DFT results

formula & case & functional & remark & impurity segregation energy at the preferred site with respect to an interstitial position in bulk Si (negative = exothermic) [eV] \\
\hline
interstitial Cu at the Σ19 (331)[1-10] symmetric tilt grain boundary in diamond-cubic Si & charge 0, one solute atom per 0.97 nm² & PBEsol & not checked against measurements & -0.23 \\